1. MgZnF4 in I41md: GGA-PBEsol m_e* 0.49 m₀
2. tantalum vanadium oxide (TaVO₅) in No. 11, (010) surface plane, film thickness 7.4 Å: r²SCAN average nearest-neighbor distance 1.770 Å, separation of the film's two opposite outermost atomic planes 6.278 Å, minimum nearest-neighbour distance 1.609 Å
3. Sc₂GeSiO₇ in No. 8: r²SCAN (remark: doubtful: it includes the strain energy of another functional's geometry) E_form -3.12 eV per atom
4. Cd₃Zn₂S₄Te in No. 119, Vac_Cd× (next to 4 S), supercell of 30 atoms: GGA-PBE theoretical maximum gap around the Fermi energy 1.246 eV, theoretical E_LUMO − E_HOMO 0.000 eV